Computed values

Crystal  Case  Theory  Remark  Result
rearranged form of fluorinated α-Al2O3(1-102), with terminal F and bridging F, after replacing 1.6 O per nm² by 2 F each  reaction O(surface) + F2(g) → 2 F(surface) + 1/2 O2(g), lateral cell area of 1.22 nm²  HSE06//r²SCAN+rVV10  not checked against measurements; a rebuilt layer, which a real surface needn't reach  mean reaction energy (from zero up to this coverage) -4.80 eV
initially bare Si(100), with buckled dimers (p(2×2)), after adsorbing 3.4 S per nm²  reaction 1/2 S2(g) → S(surface), 1.18 nm² cell  RPBE//r²SCAN+rVV10  r2SCAN+rVV10 missed its lab check on metals; a rebuilt layer, which a real surface needn't reach  mean reaction energy (from zero up to this coverage) -1.97 eV; mean reaction energy (from 1.7 per nm² up to this coverage) -1.90 eV
hexagonal La2O3 (0001), bare before modification, with 0.8 O/nm² substituted by 2 F each  reaction O(surface) + 2 HF(g) → 2 F(surface) + H2O(g), lateral cell area of 1.20 nm²  rev-vdW-DF2//r²SCAN+rVV10  not checked against measurements  mean reaction energy (from zero up to this coverage) -2.19 eV
restructured clean m-ZrO2(001) after adsorption of 16.8 HF molecules per nm²  reaction HF(g) → HF(surface, split or whole), lateral cell area of 1.07 nm²  r²SCAN+rVV10  not checked against measurements; a rebuilt layer, which a real surface needn't reach  mean reaction energy (from zero up to this coverage) -1.54 eV; mean reaction energy (from 11.2 per nm² up to this coverage) -1.03 eV
Br adsorbed on clean InP(110), coverage 2.7 nm⁻²  reaction HBr(g) → Br(surface) + 1/2 H2(g), lateral cell area of 1.47 nm²  rev-vdW-DF2//r²SCAN+rVV10  r2SCAN+rVV10 missed its lab check on metals; a rebuilt layer, which a real surface needn't reach  mean reaction energy (from zero up to this coverage) -1.21 eV
initially bare Au(100), after adsorbing 17.8 F per nm²  reaction HF(g) → F(surface) + 1/2 H2(g), 1.34 nm² cell  RPBE//r²SCAN+rVV10  r2SCAN+rVV10 missed its lab check; a rebuilt layer, which a real surface needn't reach  mean reaction energy (from zero up to this coverage) 1.34 eV
GaN(10-10):OH,H (one OH per top Ga, one H per top N) with 4.1 OH nm⁻² → Cl  reaction OH(surface) + 1/2 Cl2(g) → Cl(surface) + 1/2 O2(g) + 1/2 H2(g), lateral cell area of 0.99 nm²  RPBE//r²SCAN+rVV10  not checked against measurements  mean reaction energy (from zero up to this coverage) 1.06 eV
Ge(100)-(2×1) with singly Cl-capped dimer atoms and 12.5 O/nm² adsorbed  reaction H2O(g) → O(surface) + H2(g), lateral cell area of 1.28 nm²  RPBE//r²SCAN+rVV10  r2SCAN+rVV10 missed its lab check on metals; a rebuilt layer, which a real surface needn't reach  mean reaction energy (from zero up to this coverage) 0.31 eV
reconstructed clean C54-TiSi2(001) after adsorption of 3.8 O per nm²  reaction 1/2 O2(g) → O(surface), lateral cell area of 1.57 nm²  rev-vdW-DF2//r²SCAN+rVV10  not checked against measurements; a rebuilt layer, which a real surface needn't reach  mean reaction energy (from zero up to this coverage) -4.08 eV; mean reaction energy (from 0.6 per nm² up to this coverage) -4.01 eV
initially bare NbN(100) with 2.6 × 10¹⁴ N cm⁻² replaced by O  reaction N(surface) + 1/2 O2(g) → O(surface) + 1/2 N2(g), lateral cell area of 0.78 nm²  rev-vdW-DF2//r²SCAN+rVV10  not checked against measurements; a rebuilt layer, which a real surface needn't reach  mean reaction energy (from zero up to this coverage) -1.70 eV
fluorinated rutile GeO2 (110) facet with 5.6 × 10¹⁴ terminal F/cm² and 5.6 × 10¹⁴ bridging F/cm², after replacement of 0.9 × 10¹⁴ O/cm² by 2 F each  reaction O(surface) + F2(g) → 2 F(surface) + 1/2 O2(g), lateral cell area of 1.07 nm²  HSE06//r²SCAN+rVV10  not checked against measurements; a rebuilt layer, which a real surface needn't reach; sensitive to the slab's thickness  mean reaction energy (from zero up to this coverage) -3.03 eV
initially bare 4H-SiC(11-20), after adsorbing 29.8 H per nm²  reaction 1/2 H2(g) → H(surface), 1.07 nm² cell  rev-vdW-DF2//r²SCAN+rVV10  r2SCAN+rVV10 missed its lab check on metals; a rebuilt layer, which a real surface needn't reach  mean reaction energy (from zero up to this coverage) -0.60 eV; mean reaction energy (from 22.4 per nm² up to this coverage) -0.09 eV
F adsorbed on clean GaAs(110), coverage 22.2 nm⁻²  reaction F(g) → F(surface), lateral cell area of 1.35 nm²  HSE06//r²SCAN+rVV10  r2SCAN+rVV10 missed its lab check on metals; a rebuilt layer, which a real surface needn't reach  mean reaction energy (from zero up to this coverage) -3.99 eV
MoS2 monolayer with an H adatom density of 2.9 nm⁻²  reaction H(g) → H(surface), lateral cell area of 1.40 nm²  RPBE//r²SCAN+rVV10  not checked against measurements; a rebuilt layer, which a real surface needn't reach  mean reaction energy (from zero up to this coverage) -1.13 eV
Pd(111) + 5.1 Br/nm² (adsorbed on the bare surface)  reaction HBr(g) → Br(surface) + 1/2 H2(g), lateral cell area of 0.79 nm²  rev-vdW-DF2//r²SCAN+rVV10  r2SCAN+rVV10 missed its lab check; its electronic state is in doubt; r2SCAN+rVV10's magnetism here may be an artefact  mean reaction energy (from zero up to this coverage) -1.36 eV
initially bare monoclinic WO3(001), after replacing 5.5 O per nm² by S  reaction O(surface) + 1/2 S2(g) → S(surface) + 1/2 O2(g), 1.08 nm² cell  RPBE//r²SCAN+rVV10  not checked against measurements  mean reaction energy (from zero up to this coverage) 2.02 eV
initially bare Ru(10-10), after adsorbing 17.4 Br per nm²  reaction 1/2 Br2(g) → Br(surface), 0.92 nm² cell  rev-vdW-DF2//r²SCAN+rVV10  r2SCAN+rVV10 missed its lab check; a lower structure may exist; a rebuilt layer, which a real surface needn't reach; its electronic state is in doubt; r2SCAN+rVV10's magnetism here may be an artefact  mean reaction energy (from zero up to this coverage) -1.16 eV; mean reaction energy (from 13.1 per nm² up to this coverage) -0.24 eV
initially bare Cu2O(111), after replacing 0.8 O per nm² by 2 Cl each  reaction O(surface) + Cl2(g) → 2 Cl(surface) + 1/2 O2(g), 1.24 nm² cell  HSE06//r²SCAN+rVV10  not checked against measurements; a rebuilt layer, which a real surface needn't reach  mean reaction energy (from zero up to this coverage) -1.75 eV
hydroxylated tetragonal SrTiO3(001) (SrO termination, reconstructed) with Sr-Sr bridging OH and lattice OH, after adsorbing 1.7 HCl per nm²  reaction HCl(g) → HCl(surface, split or whole), lateral cell area of 1.21 nm²  RPBE//r²SCAN+rVV10  not checked against measurements; a rebuilt layer, which a real surface needn't reach  mean reaction energy (from zero up to this coverage) -1.51 eV; mean reaction energy (from 0.8 per nm² up to this coverage) -1.47 eV
rearranged form of amorphous Si3N4 with NH2 and NH, after adsorbing 1.7 HF per nm²  reaction HF(g) → HF(surface, split or whole), 1.16 nm² cell  RPBE//r²SCAN+rVV10  not checked against measurements; a rebuilt layer, which a real surface needn't reach; its edge-sharing tetrahedra may be unusually reactive; one patch of a glass that a learned potential made; the starting surface has a lower form  mean reaction energy (from 0.9 per nm² up to this coverage) -1.80 eV
initially bare Si0.5Ge0.5(100)-p(2×2) with buckled dimers after adsorption of 9.8 H per nm²  reaction H(g) → H(surface), lateral cell area of 1.23 nm²  RPBE//r²SCAN+rVV10  r2SCAN+rVV10 missed its lab check on metals; a rebuilt layer, which a real surface needn't reach; one random arrangement of the alloy  mean reaction energy (from zero up to this coverage) -2.66 eV
initially bare diamond(100), with symmetric dimers (2×1), after adsorbing 2.0 Cl per nm²  reaction Cl(g) → Cl(surface), 1.01 nm² cell  r²SCAN+rVV10  this method missed its lab check on metals; r2SCAN+rVV10's magnetism here may be an artefact  mean reaction energy (from zero up to this coverage) -3.58 eV
S adsorbed on clean TiN(100), coverage 11.2 nm⁻²  reaction 1/2 S2(g) → S(surface), lateral cell area of 0.71 nm²  rev-vdW-DF2//r²SCAN+rVV10  not checked against measurements; a rebuilt layer, which a real surface needn't reach  mean reaction energy (from zero up to this coverage) -1.07 eV; mean reaction energy (from 8.4 per nm² up to this coverage) -0.83 eV
initially bare W(110), after adsorbing 7.1 N per nm²  reaction 1/2 N2(g) → N(surface), 0.85 nm² cell  rev-vdW-DF2//r²SCAN+rVV10  r2SCAN+rVV10 missed its lab check  mean reaction energy (from zero up to this coverage) -1.85 eV; mean reaction energy (from 4.7 per nm² up to this coverage) -1.58 eV
Br adsorbed on clean ZrN(100), coverage 1.2 nm⁻²  reaction 1/2 Br2(g) → Br(surface), lateral cell area of 0.84 nm²  rev-vdW-DF2//r²SCAN+rVV10  not checked against measurements  mean reaction energy (from zero up to this coverage) -2.84 eV
α-quartz SiO2(10-10) with 7.6 vicinal silanols per nm², after replacing 0.8 OH per nm² by Cl  reaction OH(surface) + 1/2 Cl2(g) → Cl(surface) + 1/2 O2(g) + 1/2 H2(g), lateral cell area of 1.31 nm²  rev-vdW-DF2//r²SCAN+rVV10  not checked against measurements  mean reaction energy (from zero up to this coverage) 2.06 eV
Nb(110) + 26.1 O/nm² (adsorbed on the bare surface)  reaction H2O(g) → O(surface) + H2(g), lateral cell area of 0.92 nm²  RPBE//r²SCAN+rVV10  r2SCAN+rVV10 missed its lab check; a rebuilt layer, which a real surface needn't reach  mean reaction energy (from zero up to this coverage) -1.42 eV
Rh(111) + 8.0 S/nm² (adsorbed on the bare surface)  reaction H2S(g) → S(surface) + H2(g), lateral cell area of 0.75 nm²  RPBE//r²SCAN+rVV10  r2SCAN+rVV10 missed its lab check; r2SCAN+rVV10's magnetism here may be an artefact  mean reaction energy (from zero up to this coverage) -1.17 eV
Ir(100) + 0.9 S/nm² (adsorbed on the bare surface)  reaction S(g) → S(surface), lateral cell area of 1.18 nm²  r²SCAN+rVV10  this method missed its lab check  mean reaction energy (from zero up to this coverage) -6.25 eV
O adsorbed on clean cubic TaN(100), coverage 5.2 nm⁻²  reaction O(g) → O(surface), lateral cell area of 0.77 nm²  RPBE//r²SCAN+rVV10  not checked against measurements; a rebuilt layer, which a real surface needn't reach; the starting surface has a lower form  mean reaction energy (from zero up to this coverage) -6.73 eV
initially bare bixbyite Y2O3(111), after adsorbing 3.1 HBr per nm²  reaction HBr(g) → HBr(surface, split or whole), 1.94 nm² cell  r²SCAN+rVV10  not checked against measurements; a rebuilt layer, which a real surface needn't reach  mean reaction energy (from zero up to this coverage) -2.98 eV; mean reaction energy (from 1.5 per nm² up to this coverage) -2.43 eV